Computed values

| crystal | symmetry | case | method | remark | result |
|---|---|---|---|---|---|
| (101)-oriented α-cristobalite SiO2 with a single-silanol surface concentration of 4.9 × 10¹⁴ cm⁻² | - | O atom (in H5O3Si2; bonded to H and O; accepting an H bond from O, donating an H bond to O) of the adsorbed product of the step O-SiH2(SiH3)* + O3 → O-SiH(SiH3)(OOOH)* (earlier: Si3H8 binds at O-H and loses SiH3 as SiH4), coverage = 0.61/nm2 | r2SCAN ΔSCF on r2SCAN+rVV10 geometries | not checked against measurements; the product may have lower forms; less sure, as electrons probably drifted into a level that the hole pulls down | O 1s binding energy shift relative to O bonded to O in gas-phase O3 -2.36 eV; ΔBE_final-state(O 1s) relative to O bonded to O in O3(g) -1.38 eV |
| bixbyite indium sesquioxide | Ia-3 | molybdenum–oxygen complex (Mo_In–O_i), charge +3, on the In site with 6 O at 2.13 to 2.23 Å, atom: O with 1 O at 1.46 Å, 1 Mo at 2.01 Å and 1 In at 2.23 Å, part of the defect | PBEsol ΔSCF on r2SCAN geometries | such values missed their lab check | O 1s XPS chemical shift relative to the defect-free host 3.63 eV |
| monoclinic HfO2 | P21/c | La on Hf's site next to interstitial F, charge -2, atom: O with 2 Hf at 2.00 to 2.09 Å, 1 La at 2.35 Å, 1 F at 2.38 Å and 1 O at 2.39 Å, 2.3 Å from the defect | PBEsol ΔSCF on r2SCAN geometries | such values missed their lab check | O 1s core-level shift relative to the same site in the perfect crystal -1.07 eV; O 1s core-level shift with respect to the site-averaged pristine bulk value -1.30 eV |
| hydroxylated bixbyite Y2O3(111) substrate with 3.1 × 10¹⁴ bridging OH groups/cm² | - | O atom (in C2H3O2; bonded to C, and to Y of the surface) of reacted acetic acid (split into C2H3O2 (on Y) and H (on O)), coverage = 0.52/nm2 | PBEsol ΔSCF on r2SCAN+rVV10 geometries | not checked against measurements; other products may be lower | O 1s BE shift (reference: O attached to C in AcOH vapor) -2.16 eV |
| hexagonal lanthanum(III) oxide | P-3m1 | germanium–vacancy complex (GeLa–VO), charge +1, on the O site with 4 La at 2.37 to 2.45 Å, atom: O with 1 Ge at 1.92 Å and 3 La at 2.37 to 2.41 Å, 1.9 Å from the defect | HSE06 ΔSCF on r2SCAN geometries | such values missed their lab check | O 1s core-level shift relative to the same site in the perfect crystal 0.72 eV; O 1s core-level shift with respect to the site-averaged pristine bulk value 0.85 eV |
| a-SiO2/a-InGaZnO4 stack | - | O atom (bonded to 1 H at 0.98 Å, 2 Zn at 2.04 to 2.06 Å and 1 In at 2.22 Å; bonded to the added H; 5.1 Å into the amorphous InGaZnO4 from the other interface) at an O vacancy with added 2 H (charge +4; 6.0 Å into the amorphous InGaZnO4 from the interface) in a stack | r2SCAN ΔSCF on HSE06 geometries | atoms' shifts narrowly missed their lab check; one small model of the interface; includes a wider rearrangement of the stack; an unsure alignment; the passivant doesn't stay bonded at the defect | O 1s CLS vs. mean BE inside defect-free a-InGaZnO4 1.75 eV |
| amorphous In-Ga-Zn oxide (In:Ga:Zn = 1:3:6) | - | O atom (of a hydroxyl; neighbours Ga at 1.88 Å (which has 4 O), Zn at 2.03 Å (4 O); H at 0.985 Å; 0.99 Å from the defect) at interstitial H (charge -1; as a hydroxyl; nearest metals Zn at 2.2 Å, Zn at 2.4 Å, Ga at 2.4 Å, Zn at 2.7 Å and Zn at 2.8 Å) | LAK ΔSCF on r2SCAN geometries | a learned potential made the glass; metals trap two of the electrons, and in HSE06 such forms are almost never as stable as charge +1; includes a lasting rearrangement of the glass; without the cell's charged background, about 0.2 eV higher per unit of positive charge | O 1s BE shift vs. mean O BE of the defect-free film 1.83 eV |
| Ga2O3 with an amorphous structure | - | O atom (neighbours Ga at 1.86 Å (which has 5 O), Ga at 1.86 Å (4 O), Ga at 1.89 Å (5 O)), defect-free, melt-quenched sample 8 | HSE06 ΔSCF on r2SCAN geometries | not checked against measurements; a learned potential made the glass | O 1s BE shift vs. mean O BE of the defect-free film -0.18 eV |
| amorphous ternary oxide containing gallium and zinc in a mole ratio of 1 to 2 | - | O atom (of those within 4 Å) whose 1s level changes most at an O vacancy (charge +2) | LAK ΔSCF on r2SCAN geometries | not checked against measurements; a learned potential made the glass; without the cell's charged background, about 0.2 eV higher per unit of positive charge; most sites include a lasting rearrangement of the glass | O 1s core-level binding energy shift relative to the O average in the defect-free film, averaged over the 10 sites bonded to 1 Ga and 3 Zn 0.28 eV |
| Ru(0001) with a quarter monolayer of atomic oxygen adsorbed at hcp hollows in a (2×2) arrangement | - | O atom (in C12H9Co2O6; bonded to C, and to Ru of the surface; O-C 1.24 Å, O-surface Ru 2.19 Å; one of 2 alike) of reacted dicobalt hexacarbonyl tert-butylacetylene (split into C12H9Co2O6 (on O and Ru) and H (on Ru)), coverage = 0.57/nm2 | PBEsol ΔSCF on r2SCAN+rVV10 geometries | not checked against measurements; other products may be lower | ΔEB(O 1s) + Φ(adsorbate-free surface), relative to gaseous Co2(CO)6(HC≡CtBu), O bonded to C -3.22 eV |
| amorphous ternary oxide containing gallium and zinc in a mole ratio of 2 to 1 | - | O atom (neighbours Ga at 1.91 Å (which has 4 O), Zn at 1.96 Å (4 O), Zn at 1.99 Å (4 O), Ga at 2.06 Å (4 O); 2.86 Å from the defect) at interstitial H (charge -1; as H on metal; nearest metals Ga at 1.6 Å, Zn at 2.1 Å, Ga at 2.3 Å, Ga at 2.9 Å and Ga at 3.1 Å) | r2SCAN ΔSCF | not checked against measurements; a learned potential made the glass; usually not the lowest form at this charge; includes a lasting rearrangement of the glass; without the cell's charged background, about 0.2 eV higher per unit of positive charge | O 1s BE shift vs. mean O BE of the defect-free film -0.08 eV |
| amorphous In-Ga-Zn oxide (In:Ga:Zn = 1:1:2) | - | O atom (neighbours Zn at 1.91 Å (which has 4 O), Zn at 1.96 Å (5 O), Zn at 2.03 Å (4 O), Zn at 2.05 Å (4 O); 2.58 Å from the defect) at interstitial H (charge -1; as H on metal; nearest metals Zn at 1.8 Å, Zn at 1.8 Å, Zn at 2.5 Å, Zn at 2.7 Å and In at 3.0 Å) | LAK ΔSCF on r2SCAN geometries | not checked against measurements; a learned potential made the glass; usually not the lowest form at this charge; without the cell's charged background, about 0.2 eV higher per unit of positive charge | O 1s BE shift vs. mean O BE of the defect-free film -0.35 eV |
| a-Al2O3/a-InGaZn4O7 stack | - | O atom (bonded to 3 Zn at 1.88 to 2.00 Å and 1 Sn at 2.24 Å; bonded to the added Sn; 6.1 Å into the amorphous InGaZn4O7 from the other interface) at Sn on Zn's site with added H (charge +1; 6.2 Å into the amorphous InGaZn4O7 from the interface) in a stack | HSE06 ΔSCF | atoms' shifts narrowly missed their lab check; one small model of the interface; includes a wider rearrangement of the stack | O 1s chemical shift relative to the same atom in the absence of the defect 0.21 eV |
| orthorhombic Hf0.5Zr0.5O2(100) film on an amorphous SiO2 substrate | - | O atom (bonded to 1 Si at 1.64 Å, 1 Hf at 2.16 Å and 1 Zr at 2.21 Å; 3.0 Å from the defect's centre; 0.1 Å into the orthorhombic Hf0.5Zr0.5O2 from the interface) at an O vacancy with added H (charge +1; 0.8 Å into the orthorhombic Hf0.5Zr0.5O2 from the interface) in a stack | HSE06 ΔSCF | atoms' shifts narrowly missed their lab check; one small model of the interface; the alloy is an ordered stand-in | O 1s binding-energy shift relative to the defect-free orthorhombic Hf0.5Zr0.5O2 mean line 0.82 eV |